When NbSiO4 [Pmmn] is calculated with r²SCAN, without spin-orbit coupling, over all directions, the electron effective mass is 1.68 m_0.